reaction of adsorbed Al(CH₃)₃Cl with adsorbed MoCl₄ to form adsorbed Al(CH₃)₂Cl and Mo(CH₃)Cl₄ on Mo(321) by RPBE//rev-vdW-DF2 (remark: the barrier may be far too high, as the path may not begin at the reactant's lowest pose; only an estimate, as no saddle converged; further bonds break past the saddle) → activation energy Ea (reference: reactants adsorbed separately) 1.75 eV